Calculated properties

Al7BN8 (space group Cm), Gd on B's site, an ordered alloy by DD-RSH-CAM (remark: this charge state isn't settled) -> distance from the Gd atom to its nearest neighbour, N (charge +1) 2.21 Å, displacement of the Gd atom from the lattice site (charge +1) 0.13 Å, distance from the Gd atom to its nearest neighbour, N (charge 0) 2.23 Å, displacement of the Gd atom from the lattice site (charge 0) 0.16 Å, distance from the Gd atom to its nearest neighbour, N (charge -2) 2.21 Å, displacement of the Gd atom from the lattice site (charge -2) 0.14 Å